* 4H-silicon carbide [No. 186], defect pair of a carbon-on-silicon antisite defect and a substitutional scandium impurity at the silicon site, 4H polytype, charge 0, spin 1/2, on the hexagonal site of Si and the quasi-cubic site of Si, about Cs symmetry, nucleus: Sc with 4 C at 2.10 to 2.23 Å, part of the defect, 3.0 Å from the atom with the most spin: r2SCAN on HSE06 geometries net spin within the atom's Voronoi cell 0.008 electrons
* monoclinic hafnia [No. 14], defect pair of a substitutional silicon impurity at the hafnium site and a substitutional yttrium impurity at the hafnium site, charge 0, spin 1/2, about C1 symmetry, nucleus: Si with 5 O at 1.67 to 1.84 Å, part of the defect, 2.95 Å from the atom with the most spin: PBEsol on HSE06 geometries (remark: a lower, rearranged state exists) net spin within the atom's Voronoi cell -0.002 electrons